First-principles data

Formula, Symmetry, System, Functional, Remark, Substitution energy E_sub [eV]
MnSe (manganese(II) selenide), "C2/m, monoclinic", "Cl_Se, doped at 1 in 18, biaxially strained by +2% in the (11-20) plane", PBEsol, -, 0.10
niobium tungsten molybdenum carbide NbW2Mo2C5, "P3m1, trigonal", "Fe_W (site 2 of 2), on 1 of 8 sublattice sites", r2SCAN+rVV10, doubtful: it includes the strain energy of another functional's geometry, 2.14
Ge3Si, P-6m2, "As substituting for Ge (site 1 of 3), 1 in 24", LDA, -, 0.37
4H-silicon carbide, -, "B_C (site 1 of 2), on 1 of 16 sublattice sites", PET-OMAD-S (machine-learned potential), -, 2.01
WTaTe4, P-6m2, "V substituting for Ta, 1 in 4", rev-vdW-DF2, -, 0.01
B2 AlIr, -, "Si_Al, on 1 of 16 sublattice sites", PBEsol, -, 1.33
InSbSTe2, "R3m, rhombohedral", "P_Te (6-fold site), on 1 of 14 sublattice sites", PBE+D3(BJ), -, 0.95
Ti3CN2, "C2/m, monoclinic", "Mn_Ti (site 1 of 2), on 1 of 15 sublattice sites", PBEsol, -, 3.30
kesterite-type copper zinc tin sulfide, -, "Mg_Cu (site 2 of 2), on 1 of 8 sublattice sites", PET-MAD-S 1.6+D3(BJ) (machine-learned potential), -, -1.75
In3GaAs3Bi, Amm2, "Se substituting for As (next to 2 Ga and 2 In), 1 in 12", r²SCAN, -, -0.13
3R-tungsten disulphide, "R3m, rhombohedral", "In_W, on 1 of 16 sublattice sites", PBE, doubtful: it includes the strain energy of another functional's geometry, 5.20
MoSi3C4, "P3m1, trigonal", "N_C (site 4 of 4), on 1 of 16 sublattice sites", PBEsol, -, -1.54
HgP4, P21/c, "Si substituting for P (next to 2 P), 1 in 24", PET-MAD-S 1.6 (machine-learned potential), -, 0.32
ordered Si0.5Ge0.5, "P3m1, trigonal", "Sb_Ge (site 1 of 3), on 1 of 12 sublattice sites", SevenNet-l3i5 (machine-learned potential), -, 0.72
SrB6, Pm-3m, "Na substituting for Sr, 1 in 8", SCAN, doubtful: it includes the strain energy of another functional's geometry, 2.74
ordered Sn0.5Si0.5C, "R3m, rhombohedral", "Pb_Si, on 1 of 7 sublattice sites", vdW-DF-C09, doubtful: it includes the strain energy of another functional's geometry, 2.79
TaVS4, P-6m2, "Sb substituting for Ta, 1 in 4", LDA, doubtful: it includes the strain energy of another functional's geometry, 5.14
InGaZnO4, R3m, "Hg substituting for Ga, 1 in 4", PBEsol, -, 5.61
ordered Sn0.2Si0.8C, "P3m1, trigonal", "B_C (site 4 of 5), on 1 of 15 sublattice sites", PBE+D3(BJ), doubtful: it includes the strain energy of another functional's geometry, 1.54
Ta2VB6, R-3m, "Mo substituting for V, 1 in 4", r²SCAN, -, 1.44
GeSi2, P3m1, "As substituting for Si (next to 4 Si), 1 in 36", PET-MAD-S 1.6 (machine-learned potential), -, 0.22
fluorite-type cobalt disilicide, -, "As_Si, on 1 of 16 sublattice sites", revTPSS, doubtful: it includes the strain energy of another functional's geometry, 0.81
Ge3Si2C, P3m1, "Bi substituting for Ge (next to 3 Ge and 1 Si), 1 in 12", PBEsol, -, 1.69
ordered AlSe0.5S0.5, "R3m, rhombohedral", "Pb_Al (next to 1 Al and 3 Se), on 1 of 14 sublattice sites", r²SCAN, doubtful: it includes the strain energy of another functional's geometry, 2.51